According to r2SCAN+rVV10, the reaction FC6H4NH2 → C6H5FN* + H* (by N-H scission, opening one of the surface's Si-N bonds) on amorphous Si3N4 with surface densities of 4.3 NH2 and 4.3 NH per nm² (A = 1.16 nm² per cell) (remark: not checked against measurements; its edge-sharing tetrahedra may be unusually reactive; one patch of a glass that a learned potential made; the slab has a lower form) has an energy change of reaction from isolated reactants to adsorbed products of -0.74 eV.